Calculated properties

We ran BLYP on Cu substituting for Zn in Na2ZnGeO4 (space group C2/m) (1 in 4) (remark: doubtful: it includes the strain energy of another functional's geometry) and found that its substitution energy E_sub is 2.1 eV.
We ran PBEsol on the point defect Al_{Pb} in MgPbSeTe (space group R3m, #160) (1-in-7 replacement) and found that its substitution energy E_sub is 0.8 eV.
We ran MACE-MPA-0 (machine-learned potential) on the point defect C_{N} in Al3NP2 (space group C222, #21) (1-in-4 replacement) and found that its substitution energy E_sub is 2.4 eV.
When Pb substituting for Ga in GaAl3O6 (space group R-3) (1 in 4) is calculated with PBE+D3 (remark: doubtful: it includes the strain energy of another functional's geometry), the substitution energy E_sub is 5.1 eV.
We ran LDA on the point defect Ge_{Al} in GaAl2InSc4N8 (space group P2/m, #10) (1-in-4 replacement) (remark: doubtful: it includes the strain energy of another functional's geometry) and found that its substitution energy E_sub is 3.4 eV.
When Ga substituting for Ge in Ge (space group P-3m1) (1 in 36) is calculated with LAK (remark: doubtful: it includes the strain energy of another functional's geometry), the substitution energy E_sub is 0.2 eV.
When the point defect N_{O} in α-quartz SiO2 (1-in-18 replacement) is calculated with PBE, the substitution energy E_sub is 5.2 eV.
When the point defect N_{O} (next to 2 Ge and 1 Sn) in GeSnO4 (space group Cmmm, #65) (1-in-16 replacement) is calculated with SevenNet-l3i5 (machine-learned potential), the substitution energy E_sub is 4.6 eV.
When the point defect Br_{Te} in Sn2S2SeTe (space group P3m1, #156) (biaxially strained by -2% in the ordered crystal's own (0001) plane, 1 out of 4) is calculated with LDA, the substitution energy E_sub is -1.4 eV.
We ran PET-OMAD-S (machine-learned potential) on the point defect As_{Ge} (site 4 of 4) in Si3Ge2Sn (space group P3m1, #156) (1-in-12 replacement) and found that its substitution energy E_sub is 0.4 eV.
We ran PW91 on the point defect Al_{Si} (site 1 of 2) in Si3GeO8 (space group C2, #5) (1-in-12 replacement) (remark: doubtful: it includes the strain energy of another functional's geometry) and found that its substitution energy E_sub is 2.3 eV.
We ran r²SCAN+D3(BJ) on P substituting for Se (site 1 of 2) in alpha-AuSe (space group C2/m) (1 in 12) and found that its substitution energy E_sub is 0.8 eV.
We ran MACE-MPA-0 (machine-learned potential) on As substituting for Te (site 8 of 8) in WMo2SnTe8 (space group Pm) (1 in 16) (remark: doubtful: it includes the strain energy of another functional's geometry) and found that its substitution energy E_sub is 0.6 eV.
When the point defect Ge_{Si} (next to 2 Si, 3 Ti and 4 Zr) in TiZrSi2 (space group Pmn21, #31) (1-in-16 replacement) is calculated with PET-MAD-S 1.6 (machine-learned potential), the substitution energy E_sub is 0.3 eV.
When Sb substituting for Mo (site 2 of 2) in NbWMo2S8 (space group P3m1) (1 in 6) is calculated with PBE+D3(BJ), the substitution energy E_sub is 4.9 eV.
When the point defect Al_{Y} (site 3 of 3) in Sc4Y3N7 (space group R3m, #160) (1-in-9 replacement) is calculated with r²SCAN+D3(BJ), the substitution energy E_sub is 2.5 eV.